Simulation summary

The (0001) surface of ScCd3 (#194) (t_film = 12.0 Å) was studied in rev-vdW-DF2, where its density of states N(E) averaged over approximately EF ± 0.2 eV equals 0.586 states/eV per atom. Fe4Ni (#69) was studied in PBEsol, where its density of states N(E) averaged over approximately EF ± 0.2 eV equals 0.986 states/eV per atom, its spin polarization around the Fermi energy equals -23.48 % and its largest local magnetic moment (spin contribution) equals 2.541 μ_B. Within PBEsol, the (010) surface of PdNi3 (#11) (t_film = 3.6 Å) is found to have a density of states N(E) averaged over approximately EF ± 0.2 eV of 1.658 states/eV per atom, a spin polarization around the Fermi energy of -78.81 % and a largest local magnetic moment (spin contribution) of 0.806 μ_B. SrAl4 (#139) was studied in PBE, where its density of states N(E) averaged over approximately EF ± 0.2 eV equals 0.248 states/eV per atom. Within LDA, a thin (111)-oriented layer of LiAu3 (~9 Å thick, outermost Au replaced by Hg) is found to have a density of states N(E) averaged over approximately EF ± 0.2 eV of 0.189 states/eV per atom. Within PBE, PdNiGe2 (Pmn21) is found to have a density of states N(E) averaged over approximately EF ± 0.2 eV of 0.263 states/eV per atom. Mn3Sn (#194) was studied in PBEsol (remark: doubtful), where its density of states N(E) averaged over approximately EF ± 0.2 eV equals 0.959 states/eV per atom and its spin polarization around the Fermi energy equals 17.28 %. The (11-20) surface of CSi3 (R3m) (6.7 Å film) was studied in PBE, where its density of states N(E) averaged over approximately EF ± 0.2 eV equals 0.332 states/eV per atom. ordered Hf0.5Zr0.5Si (#11) was studied in vdW-DF, where its density of states N(E) averaged over approximately EF ± 0.2 eV equals 0.241 states/eV per atom. Within PBEsol+D3(BJ), the (100) surface of LiLaBi2 (#129) (t_film = 9.1 Å) is found to have a density of states N(E) averaged over approximately EF ± 0.2 eV of 0.440 states/eV per atom. HfTi2C3 (#164) was studied in PBE, where its density of states N(E) averaged over approximately EF ± 0.2 eV equals 0.149 states/eV per atom. PtGe2 (Pnnm) was studied in PBE, where its density of states N(E) averaged over approximately EF ± 0.2 eV equals 0.351 states/eV per atom. A thin (100)-oriented layer of ordered W0.5Mo0.5Si2 (film thickness ca. 8 Å, Miller indices {001} in the underlying tetragonal lattice, As substitution at the outermost Si positions) was studied in PBE, where its density of states N(E) averaged over approximately EF ± 0.2 eV equals 0.740 states/eV per atom. MnCoAl2 (#123) was studied in PBEsol, where its density of states N(E) averaged over approximately EF ± 0.2 eV equals 0.470 states/eV per atom, its Fermi velocity averaged over the Fermi surface equals 3.617 10⁵ m/s, its spin polarization around the Fermi energy equals -2.74 % and its largest local magnetic moment (spin contribution) equals 2.070 μ_B. The (001) surface of Pt2Mo-type VNi2 (t_film = 11.1 Å) was studied in r²SCAN, where its density of states N(E) averaged over approximately EF ± 0.2 eV equals 1.123 states/eV per atom. Within PBE, Au3In (#59) is found to have a density of states N(E) averaged over approximately EF ± 0.2 eV of 0.311 states/eV per atom.